Formula; Symmetry; System; Method; Work function Φ [eV]
Au3Zn; P-6m2; (11-20) surface, 7.3 Å film; DFT (PBEsol); 4.80
Co3Cu2Al8; Cmmm; (110) surface, 13.1 Å film; v2-sregTM; 4.30
Pt₂Cu; #63; (100) surface, 5.6 Å thick film; r²SCAN+SOC; 5.28
Pt₅Pd; #123; (110) surface, 3.9 Å thick film; DFT-LDA; 5.94
Co₈Au; #139; (001) surface, 5.3 Å thick film; DFT (r2SCAN); 4.51
Ba₂LaO₃; #71; (001) surface, 11.5 Å thick film; rev-vdW-DF2; 2.70
Pt8Ga; I4/mmm; (110) surface, 11.7 Å film; DFT (r2SCAN); 5.52
Mg₄CuZn; -; (100)-oriented film, approximately 13 Å thick, with In on the outermost Mg sites; hybrid DFT (HSE06); 4.14